DFT results

Q: What does DFT-r2SCAN give for neutral interstitial hydrogen in RuCuAl₄ in I422 (24-atom supercell, referenced to the pure elements) (remark: doubtful: the cells may differ in a second way, such as a distortion that only some of them made, so their differences needn't come from the stated change)?
A: The ΔE_f is 0.18 eV.

Task: estimate the PET-OMat-S+D3(BJ) (machine-learned potential) result for Nb substituting for Hf (next to 1 S and 5 Se) in a sheet of Hf2ZrS2Se4 (1 in 6).
Answer: substitutional energy 2.07 eV

Q: What does SCAN give for wurtzite SiGe in P63mc (remark: doubtful: it includes the strain energy of another functional's geometry)?
A: The E_f is 0.05 eV per atom.

Task: estimate the DFT-PBEsol result for the (100) surface plane of CoPtGeSi in Pmn2₁ (d_slab = 7.0 Å).
Answer: electronic density of states near the Fermi level (within about 0.2 eV) 0.681 states/eV per atom